Calculated properties

Task: estimate the r²SCAN+rVV10 result for ZrO2 (Pca2₁) doped with Ti at 12.5% of the cation sublattice ((001) film, ε_xx = ε_yy = +2%, single SQS cell (Zr28Ti4O64), lowest unconstrained switching pathway found, 32 f.u. switched) (remark: not checked against measurements; the path passes a structure below both polar states; its saddle is one of uniform reversal).
Answer: ferroelectric switching barrier 0.3 meV per formula unit

Task: estimate the GGA-PBEsol result for Zn-Ge co-doped wurtzite GaN with 16.7% Zn and 16.7% Ge on the cation sites (σ = 0, Ga32Zn8Ge8N48 SQS (one configuration), homogeneous P reversal, wurtzite → h-BN-like → inverted wurtzite) (remark: not checked against measurements).
Answer: ferroelectric switching barrier 433.5 meV per formula unit, relative energy of the reversed state (initial state = 0, dopants not redistributed) 0.4 meV per formula unit and half of the polarisation reversal 2P_s along the c-axis 134.1 μC/cm2

Q: What does HSE06 on r²SCAN+rVV10 geometries give for wurtzite AlN with Zn on 8.33% of the cation sites and Zr on 8.33% of the cation sites ((0001) film at +2% biaxial strain, one quasi-random Al40Zn4Zr4N48 cell, uniform polarization reversal through the layered hexagonal structure) (remark: not checked against measurements)?
A: The ferroelectric switching barrier is 228.3 meV per formula unit.

Task: estimate the DFT-LDA result for Zn-Si co-doped wurtzite AlN with 16.7% Zn and 16.7% Si on the cation sites (biaxially strained (+3%) (0001) film, single Al32Zn8Si8N48 SQS, coherent polarization reversal through the layered hexagonal phase) (remark: not checked against measurements).
Answer: ferroelectric switching barrier 287.9 meV per formula unit, relative energy of the reversed state (initial state = 0, dopants not redistributed) -0.3 meV per formula unit and half of the polarisation reversal 2P_s along the c-axis 126.0 μC/cm2